When the gas-phase dissociative electron attachment e⁻ + Ru(C2Me2)(CO)3 → Ru(C2Me2)(CO)2⁻ + CO (C2Me2: 2-butyne) is calculated with B2GP-PLYP-D3(BJ)//ωB97X-D3(BJ) (remark: not checked against measurements), the thermochemical threshold energy at 0 K is 0.27 eV.
We ran CCSD(T)//ωB97X-D3(BJ) on the reaction Mo(C$_{4}$H$_{6}$)(CO)(g) + e⁻ → Mo(C$_{4}$H$_{6}$)⁻(g) + CO(g) (ligand: butadiene) (remark: not checked against measurements; some of this molecule's thresholds have a large triples correction; a ground state's spin is unsure) and found that its thermochemical threshold energy at 0 K is 1.48 eV.
We ran CCSD(T)//ωB97X-D3(BJ) on the gas-phase dissociative ionization e⁻ + MoO(NMe2) → Mo(NMe2) + O⁺ + 2 e⁻ (remark: not checked against measurements; a large triples correction) and found that its thermochemical threshold energy at 0 K is 20.33 eV.
When the gas-phase dissociative ionization e⁻ + SnCl3(OiPr) → SnCl2(OiPr) + Cl⁺ + 2 e⁻ is calculated with ωB97M-V//ωB97X-D3(BJ) (remark: not checked against measurements), the thermochemical threshold energy at 0 K is 16.60 eV.
We ran B2GP-PLYP-D3(BJ)//ωB97X-D3(BJ) on the dissociative attachment process e + NbBr$_{5}$ → Br + NbBr$_{4}$⁻ in the gas phase (remark: not checked against measurements) and found that its thermochemical threshold energy at 0 K is -0.22 eV.
When the gas-phase dissociative ionization e⁻ + GeH3(SMe) → GeH2(SMe) + H⁺ + 2 e⁻ is calculated with PBE0-D3(BJ)//ωB97X-D3(BJ) (remark: not checked against measurements), the thermochemical threshold energy at 0 K is 16.91 eV.
When the gas-phase dissociative ionization e⁻ + ZnH(OSiMe3) → ZnH⁺ + OSiMe3 + 2 e⁻ is calculated with r2SCAN-D4//ωB97X-D3(BJ) (remark: not checked against measurements), the thermochemical threshold energy at 0 K is 12.51 eV.
When the gas-phase electron-impact dissociative ionization e + ReOF$_{3}$ → ReF$_{3}$⁺ + O + 2e is calculated with PBE0-D3(BJ)//ωB97X-D3(BJ) (remark: not checked against measurements), the thermochemical threshold energy at 0 K is 14.96 eV.